DFT results

Compound, Symmetry, System, Method, Remark, Result
Sr3PbHf4Ge4O20, C2, -, DFT (r2SCAN), -, bulk modulus 112 GPa
BiGaO4, Cmmm, -, DFT (r2SCAN), -, shear modulus 82 GPa; Young's modulus 215 GPa
Ta7Fe17Al8, Fm-3m, "double counting: fixed, bands: r2scan, kelvin: 600", "r2SCAN+DMFT at 600 K with a fixed double counting, paramagnetic, with an assumed rate for phonons", -, resistivity at 600 K by DMFT 1135 μΩ cm; paramagnet's Seebeck coefficient at 600 K by DMFT -79 μV/K
Sc4As3Te (2 0 1) surface, Cmmm, -, DFT (r2SCAN), -, surface energy 0.61 J/m²
CaMgMnTi3O8, R3m, -, DFT (r2SCAN), -, energy of formation -3.00 eV per atom
Sc2Os3Si (10-12) surface, P63/mmc, -, DFT (r2SCAN), -, surface energy 2.08 J/m²
BaAgP3 (0 0 1) surface, P212121, -, DFT (r2SCAN), -, ionization potential 4.39 eV
Li3Ti4O8, Cm, -, DFT (r2SCAN), -, width of the clear window above the lowest plasmon 0.00 eV; width of the hyperbolic range of photon energy 0.65 eV; chroma C* 19; lightness L* 65; redness a* -16; yellowness b* 10
TlInAl2As4, I-4, -, r2SCAN+rVV10, -, net moment 0.00 μB per atom
SrAl4, I4/mmm, -, DFT (r2SCAN), -, shear modulus 33 GPa; Young's modulus 82 GPa
ThZr2Pd, Cmcm, -, DFT (r2SCAN), -, density 9.19 g/cm³; energy above competing phases 64 meV/atom; cohesive energy 5.67 eV/atom; states at Fermi level 1.11 per eV per atom
potassium hexafluoroplumbate (K2PbF6), P-3m1, (10-10) surface plane, DFT (r2SCAN), perhaps lowered by a distortion, surface energy 0.21 J/m²
neodymium tantalate (NdTaO4), P2/c, -, r2SCAN+rVV10, -, energy of formation -3.56 eV per atom
Ca2PbO4, P-62m, -, DFT (r2SCAN), -, density 6.18 g/cm³; energy above competing phases 50 meV/atom; cohesive energy 4.93 eV/atom
CaY2S3, P63/mmc, -, DFT (r2SCAN), -, bulk modulus 83 GPa
tantalum diarsenide (TaAs2), C2/m, -, r2SCAN+rVV10, -, bulk modulus 148 GPa